First-principles data

| formula | symmetry | functional | magnetic moment per atom [μ_B/atom] |
|---|---|---|---|
| MgZr5Sb2 | P-4m2 | r2SCAN+rVV10 | 0.00 |
| TlInGa2P4 | I-4 | hybrid DFT (HSE06) | 0.00 |
| Ba2CuTeO6 | C2/m | r2SCAN+U | 0.00 |
| Sr6PbFe4O10Cl6 | P-4m2 | r2SCAN+U | 0.00 |
| ScTaO4 | I41/a | r2SCANh | 0.00 |
| Li5Sc4TiIr4InSn5 | I-4 | DFT (r2SCAN) | 0.00 |
| TiVB4 | P6/mmm | DFT (r2SCAN) | 0.00 |
| Al3B8 | P6/mmm | DFT (r2SCAN) | 0.00 |
| Ag8SF6 | R-3 | r2SCAN+rVV10 | 0.00 |
| PbSb3OSe4F | C2/m | HSE06+D3 | 0.00 |
| GaCrVO4Cl | P-1 | r2SCAN+U | 0.00 |
| SbSiSe3 | P2_1/c | HSE06+D3 | 0.00 |
| ScIn2S4 | Cmmm | r2SCAN+rVV10 | 0.00 |
| TiPdPb | F-43m | DFT (r2SCAN) | 0.00 |
| NbAl5 | C2/m | DFT (r2SCAN) | 0.00 |
| MgTe8 | P1 | r2SCAN+rVV10 | 0.00 |
| Mn2Ga3AlO8 | R-3m | r2SCAN+U | 0.00 |
| Ge2As2Te5 | P3m1 | rev-vdW-DF2 | 0.00 |
| Ba3LaTi4O12 | Im-3m | DFT (r2SCAN) | 0.00 |
| zinc hexafluorostannate (ZnSnF6) | R-3 | DFT (r2SCAN) | 0.00 |
| Cs3LiZnGaSb3 | P-6 | r2SCAN+rVV10 | 0.00 |
| TlCuSb2Te4 | R3m | r2SCANh | 0.00 |
| Fe4CoNi | P4/mmm | DFT (r2SCAN) | 2.35 |
| ordered Rb0.75Li0.25Br | R-3c | r2SCAN+rVV10 | 0.00 |